First-principles data

formula, space group, theory, result
Cs4P7S28Sc4Ta, P1, HSEsol, magnetization M 0.00 μB/atom
Bi5Os2O12, C2/m, DFT-r2SCAN, calculated energy gap 0.16 eV